Computed values

- CdN2 (space group I4/mmm): r2SCAN lowest optical phonon at the zone centre (negative if imaginary) -55.83 cm⁻¹
- Al1 Ga1 Sb2 (space group R3m, rhombohedral), (0001) biaxial strain, ε = +1%: LDA lowest optical phonon at the zone centre (negative if imaginary) 46.96 cm⁻¹
- zinc-blende SiGe, under uniaxial strain of +2% in the [111] direction: GFN1-xTB (tight binding) lowest optical phonon at the zone centre (negative if imaginary) 317.0 cm⁻¹
- Ag1 As1 Ca1 (space group P6<sub>3</sub>/mmc, hexagonal), at the lattice parameters of CaAuAs: PBEsol lowest optical phonon at the zone centre (negative if imaginary) -36.80 cm⁻¹
- B2 Ga1 In1 N4 (space group P2/m, monoclinic): MACE-MPA-0 (machine-learned potential) lowest optical phonon at the zone centre (negative if imaginary) 92.18 cm⁻¹
- PtAl (space group P-6m2): PBE lowest optical phonon at the zone centre (negative if imaginary) 193.7 cm⁻¹
- InGaPAs (space group R3m): PBEsol lowest optical phonon at the zone centre (negative if imaginary) 54.48 cm⁻¹
- Ge5SSeTe3 (space group I4mm): PET-OMAD-S (machine-learned potential) lowest optical phonon at the zone centre (negative if imaginary) -121.3 cm⁻¹
- C1 Li1 Ni3 (space group Pm-3m, cubic): PBE lowest optical phonon at the zone centre (negative if imaginary) 137.4 cm⁻¹
- S1 Te1 Zn2 (space group R3m, rhombohedral): Stillinger-Weber (force field) lowest optical phonon at the zone centre (negative if imaginary) 84.84 cm⁻¹
- tetragonal KNbO<sub>3</sub>, under uniaxial strain of -2.25% in the [110] direction: r2SCAN lowest optical phonon at the zone centre (negative if imaginary) -27.34 cm⁻¹, mean electronic relative permittivity 4.963, long-wavelength refractive index (mean over directions) 2.228 [experiment: unstrained KNbO3 (Amm2): electronic permittivity = 4.69, refractive index = 2.2 (single crystal, at 633 nm)]
- SnGeO4 (space group Cmmm), +1.6% uniaxial strain along [100]: LDA lowest optical phonon at the zone centre (negative if imaginary) 124.8 cm⁻¹